With GGA-PBEsol, we obtain for Zr substituting for Hf in Hf2TiVN4 (Cmmm) (25% Zr) a lattice constant a of 6.164 Å, a lattice constant b of 8.709 Å, a lattice constant c of 3.093 Å and a mean distance from the doped site to its 6 nearest neighbours of 2.199 Å.
With MACE-MPA-0+D3(BJ) (machine-learned potential), we obtain for BiSbSeTe₂ (P2₁/m, #11) a formation energy of -0.27 eV/atom.
Calculations on a sheet of δ-GaSe (P63mc) (1 layer) with r2SCAN+D4 yield an electron affinity of 3.62 eV. When GaSe (phase not stated) is measured, the electron affinity is 3.35 eV.
With GGA-PBE, we obtain for the (100) surface of Hf2PbSi (Pmn21) (7.9 Å film) a mean distance to the nearest neighbour of 2.739 Å, a distance between the film's outermost nuclei of 6.649 Å and a shortest distance between two atoms of 2.658 Å.
Calculations on LaPdRuSn₂(100) surface (I-4m2, #119) (4.5 Å thick layer) with GGA-PBE yield a mean distance to the nearest neighbour of 2.589 Å, a distance between the film's outermost nuclei of 3.832 Å and a shortest distance between two atoms of 2.491 Å.
With GGA-PBE, we obtain for Ge₂SiN₄ (R3m, #160) a lattice constant a of 5.766 Å and a lattice constant c of 14.11 Å.
Calculations on LuNi₂B₂C(100) surface (I4/mmm, #139) (5.1 Å thick layer) with PW91 (remark: doubtful: it includes the strain energy of another functional's geometry) yield a surface energy of 2.23 J/m2.
Calculations on Sr₂TiSnO₆ (I4/m, #87) with MACE-MPA-0 (machine-learned potential) yield a volume of 12.9 Å³/atom.
With SevenNet-l3i5 (machine-learned potential), we obtain for Si(B) (site 2 of 2) in Al₂BAs₃ (P3m1, #156) (site fraction 1/6) a substitution energy of -1.17 eV.
Calculations on NbWSeS₃ (Cm, #8) with PET-MAD-S 1.6 (machine-learned potential) (remark: doubtful: it includes the strain energy of another functional's geometry) yield a formation energy of -1.01 eV/atom.
With GGA-PBE, we obtain for Hf₂ZrTi₃N₆ (P2/m, #10) a formation energy of -1.71 eV/atom.
Calculations on InGaAl₂Sb₄ (Pm, #6) with HSE06@PBE yield a calculated band gap of 0.83 eV.
Calculations on Ge₃SSeTe(010) surface (Cm, #8) (10.0 Å thick layer) with HSE06@PBE yield an ionization energy of 5.22 eV.
With PET-OMat-S (machine-learned potential), we obtain for L10 MnGa (P4/mmm) a volume of 13.5 Å³/atom.
With GGA-PBE, we obtain for hexagonal ZnTe(10-10) surface (P6₃mc, #186) (11.3 Å thick layer) an ionization energy of 5.21 eV. When ZnTe (F-43m) is measured, the ionisation energy is 5.79 eV.
Calculations on NiPt(11-20) surface (R-3m, #166) (9.4 Å thick layer) with GGA-PBEsol yield a density of states within about 0.2 eV of the Fermi level of 1.597 states/eV per atom, a spin polarisation near the Fermi level of -60.59 % and a largest spin moment on one atom of 0.887 μB.
With LDA, we obtain for Co₄Cu(001) surface (Immm, #71) (6.1 Å thick layer) a mean distance to the nearest neighbour of 2.347 Å, a distance between the film's outermost nuclei of 4.694 Å and a shortest distance between two atoms of 2.347 Å.
With GGA-PBEsol, we obtain for V₃RuCo₂Si₃(100) surface (Imm2, #44) (7.7 Å thick layer) a work function of 4.49 eV.
Calculations on O substituting for B in Ni2B (I4/mcm) (1 in 8) with GGA-PBE yield a density of states within about 0.4 eV of the Fermi level of 0.668 states/eV per atom.
Calculations on Ge(Ga) in InGaAlBSb₄ (Cm, #8) (site fraction 1/4) with r²SCAN yield a lattice constant a of 15.95 Å, a lattice constant b of 4.248 Å, a lattice constant c of 7.420 Å, a mean distance from the doped site to its 4 nearest neighbours of 2.726 Å and a change in volume per atom of 0.503 %.
Calculations on the (11-20) surface of Sr2NF (R-3m) (5.7 Å film) with GGA-PBE yield a mean distance to the nearest neighbour of 2.470 Å, a distance between the film's outermost nuclei of 3.636 Å and a shortest distance between two atoms of 2.387 Å.
With PBE+D3(BJ), we obtain for a neutral Te vacancy in WSTe (P-6m2) (24-atom cell, from the pure elements) a formation energy of 1.84 eV.
Calculations on NbWMo2S8 (Pm) with PBE+D3(BJ) yield a lattice constant a of 6.954 Å, a lattice constant b of 3.201 Å, a lattice constant c of 9.450 Å, a density of 5.760 g/cm³, a mean distance to the nearest neighbour of 2.404 Å and a β of the conventional cell of 96.41 °.
Calculations on HfSnSiGeO₈ (Cmm2, #35) with r²SCAN yield a volume of 10.4 Å³/atom.